r2SCAN+rVV10 predicts that cubic MgCuIn (F-43m) has a shear modulus of 29 GPa and a Young's modulus of 75 GPa.

r2SCAN+U gives triclinic CaFe(CO3)2 (P-1) a shear modulus of 35 GPa and a Young's modulus of 94 GPa.

r2SCAN+rVV10 predicts that tetragonal Hg4MnTe4Se (I-4) has a shear modulus of 13 GPa and a Young's modulus of 35 GPa.

DFT-r2SCAN predicts that NbMoO4 (Cmmm) has a shear modulus of 77 GPa and a Young's modulus of 207 GPa.

DFT-r2SCAN predicts that tetragonal LaMg6Zn2 (P4/mmm) has a shear modulus of 24 GPa and a Young's modulus of 62 GPa.

DFT-r2SCAN predicts that V36CrRh17C18 (P-6m2) has a shear modulus of 109 GPa and a Young's modulus of 285 GPa.

DFT-PBEsol predicts that tetragonal SrMg9Pt2 (I41/amd) has a shear modulus of 19 GPa and a Young's modulus of 51 GPa.

r2SCAN+rVV10 predicts that Mg3Cd (Pm-3m) has a shear modulus of 18 GPa and a Young's modulus of 47 GPa.

r2SCAN+rVV10 gives monoclinic Rb5O2 (C2/c) a shear modulus of 3 GPa and a Young's modulus of 7 GPa.

r2SCAN+rVV10 predicts that monoclinic niobium(IV) selenide (C2/m) has a shear modulus of 29 GPa and a Young's modulus of 71 GPa.

DFT-r2SCAN predicts that Ir16SnSi15 (Cm) has a shear modulus of 90 GPa and a Young's modulus of 237 GPa.

r2SCAN+U predicts that rhombohedral SrBiFeTiO6 (R3) has a shear modulus of 66 GPa and a Young's modulus of 167 GPa.